* Pca2₁ ZrO2 with 6.25% Be on cation sites, compensated by vacancies on 3.12% of O sites, σ = 0, Zr30Be2O62 SQS (one configuration), homogeneous P reversal through Pbcm, O anions traversing the metal planes: HSE06 on r2SCAN+rVV10 geometries calculated band gap (at the transition state) 4.88 eV
* (Zn, F)-codoped TiO2 in the α-PbO2 structure (1 Zn_Ti + 2 F_O in 8 f.u.), most stable arrangement identified, P1 cell fully relaxed at 0 GPa: HSE06 on r2SCAN+rVV10 geometries (remark: not checked against measurements; the α-PbO2-type cell's phonons weren't tested) calculated band gap 4.32 eV
* polar orthorhombic (Pca21) HfO2 with Mg on 3.12% of the cation sites and compensating vacancies on 1.56% of the O sites, (001) film at +1% biaxial strain, one quasi-random Hf31MgO63 cell, uniform polarization reversal through the tetragonal structure: HSE06 on r2SCAN+rVV10 geometries (remark: the tetragonal structure is distorted) calculated band gap (at the transition state) 5.87 eV
* 180° DW on (110) in o-Hf0.75Zr0.25O2 (Pca21), with the tetragonal pattern kept and the polar layers in register, cations ordered with one Zr in each 12-atom cell: HSE06 on r2SCAN+rVV10 geometries (remark: not checked against measurements) calculated band gap (of a single domain, on the supercell's k-mesh) 5.83 eV, calculated band gap (with the walls, on the supercell's k-mesh) 5.73 eV, E_VBM − E_VBM(single domain) 0.11 eV, ΔE_c relative to a single domain 0.01 eV
* polar o-Hf0.5Zr0.5O2 with 12.5% of the cations replaced by Ti, (111) film, in-plane biaxial strain 0%, a single quasi-random Hf14Zr14Ti4O64 configuration: LDA (remark: not checked against measurements) calculated band gap (counting any defect levels) 2.97 eV
* scandium-doped tetragonal ZrO2 (space group P42/nmc) with Sc on 6.25% of its cation sites and compensating vacancies on 1.56% of its O sites, in-plane cell vectors of the polar phase's (001) plane scaled by 0% biaxial strain, own orientation of lowest energy, one special quasi-random Zr30Sc2O63 cell: r²SCAN (remark: not checked against measurements) calculated band gap (counting any defect levels) 4.40 eV
* wurtzite ZnO, (0001) film at -2% biaxial strain, lowest unconstrained path found for polarization reversal in 48 formula units: HSE06 on r2SCAN+rVV10 geometries calculated band gap (at the transition state) 2.54 eV
* Al-substituted wurtzite Ga0.75Sc0.25N (25% cation-site substitution), zero pressure, one Ga24Sc12Al12N48 SQS: HSE (remark: this method missed its lab check) calculated band gap (counting any defect levels) 4.11 eV
* Pca2₁ Hf0.5Zr0.5O2 with 6.25% Sc on cation sites, compensated by vacancies on 1.56% of O sites, (001) epitaxial film, biaxial strain of +3%, alloy modelled by one Hf15Zr15Sc2O63 SQS, spatially uniform switching where the spacer layers turn polar and the polar layers turn into spacers: HSE06 on r2SCAN+rVV10 geometries calculated band gap (at the transition state) 5.08 eV
* B-doped rocksalt AlN with 6.25% of the cation sites substituted, zero pressure, one Al45B3N48 SQS: GGA-PBEsol (remark: the same calculation in HSE06 missed its lab check) calculated band gap (counting any defect levels) 3.27 eV
* rutile TiO2 with 1 Al for Ti and 1 interstitial H in 8 formula units, lowest arrangement found, (110) film clamped to the lattice of MoO2, space group P1: DD-PBE0 on r2SCAN+rVV10 geometries (remark: not checked against measurements) calculated band gap 3.82 eV
* 180° domain wall parallel to (31-40) in CdS (wurtzite, P6_3mc), stepped IDB* (a kink each 3½ cells), propagating through movement of those kinks: r2SCAN+rVV10 (remark: not checked against measurements; small changes of the gap are unreliable) calculated band gap (of a single domain, on the supercell's k-mesh) 1.61 eV, calculated band gap (with the walls, on the supercell's k-mesh) 1.63 eV, E_VBM − E_VBM(single domain) 0.01 eV, ΔE_c relative to a single domain 0.03 eV
* monoclinic (P21/c) HfO2 with Zr on 25% of the cation sites, with the dopants filling adjacent cation planes in turn, normal to the polar phase's b axis, stress-free, Hf24Zr8O64 cell: GGA-PBEsol calculated band gap (counting any defect levels) 3.84 eV
* yttrium-doped wurtzite Zn0.67Mg0.33O (8.33% of the cation sites) with 4.17% compensating cation vacancies, cell relaxed to zero stress, single Zn26Mg16Y4O48 SQS, lowest-energy polarization inversion path found with no imposed uniformity, 48 f.u.: HSE06 on r2SCAN+rVV10 geometries calculated band gap (at the transition state) 3.14 eV
* antipolar HfO2 (orthorhombic, Pbca, No. 61) with cation-site occupancies of 6.25% Al and 3.12% Ce and a compensating O-site vacancy fraction of 1.56%, zero pressure, one Hf29Al2CeO63 SQS: r²SCAN (remark: not checked against measurements) calculated band gap (counting any defect levels) 2.23 eV
* rutile TiO2 with 2 Al for Ti and 1 O vacancy in 16 formula units, lowest arrangement found, (100) film at +2% biaxial strain, space group P1: DD-PBE0 on r2SCAN+rVV10 geometries (remark: not checked against measurements; the rutile cell can't hold a distortion that may lower it) calculated band gap 3.40 eV
* ZB Al0.67Sc0.33N containing hafnium dopants on 12.5% of cation sites and compensating cation vacancies at a site fraction of 4.17%, zero pressure, one Al24Sc16Hf6N48 SQS: HSE06 on r2SCAN+rVV10 geometries (remark: this method missed its lab check) calculated band gap (counting any defect levels) 2.44 eV
* h-BN-like GaN with 8.33% B substitution on the cation sublattice, layers constrained to be planar, in-plane cell vectors of the wurtzite phase's (0001) plane scaled by -3% biaxial strain, one special quasi-random Ga44B4N48 cell: GGA-PBEsol (remark: the same calculation in HSE06 missed its lab check) calculated band gap (counting any defect levels) 1.74 eV
* Pca2₁ ZrO2, (101)-oriented film, -1% biaxial strain: HSE06 on r2SCAN+rVV10 geometries (remark: not checked against measurements) calculated band gap 5.51 eV
* monoclinic (P21/c) HfO2 with Y on 12.5% of the cation sites, Si on 6.25% of the cation sites and compensating vacancies on 3.12% of the O sites, stress-free, one quasi-random Hf26Y4Si2O62 cell: HSE (remark: not checked against measurements) calculated band gap (counting any defect levels) 5.38 eV
* Pca2_1 ZrO2:(La,Ti) with 6.25% La and 3.12% Ti on the cation sublattice and 1.56% charge-compensating V_O on the O sublattice, zero pressure, one Zr29La2TiO63 SQS: HSE (remark: not checked against measurements) calculated band gap (counting any defect levels) 4.81 eV
* perovskite cell of 4 SrTiO3 units with co-substitution of 1 Ti by Mg and 2 Sr by La, most stable arrangement identified, P1 cell fully relaxed at 0 GPa: LDA (remark: not checked against measurements) calculated band gap 2.08 eV
* In-substituted wurtzite Al0.75Sc0.25N (12.5% cation-site substitution), zero pressure, one Al30Sc12In6N48 SQS: HSE06 on r2SCAN+rVV10 geometries (remark: this method missed its lab check) calculated band gap (counting any defect levels) 4.18 eV
* polar orthorhombic (Pca21) HfO2 with Al on 6.25% of the cation sites, compensating vacancies on 1.56% of the O sites and uncompensated vacancies on 1.56% of the O sites, stress-free, one quasi-random Hf30Al2O62 cell: LDA (remark: not checked against measurements) calculated band gap (counting any defect levels) 1.41 eV